Calculated properties

| Compound | Functional | Remark | Thermochemical onset at 0 K [eV] |
|---|---|---|---|
| e + TaH2Cl2 → H + TaHCl2+ + 2e (dissociative ionization, gas phase) | r²SCAN-D4//ωB97X-D3(BJ) | not checked against measurements | 10.70 |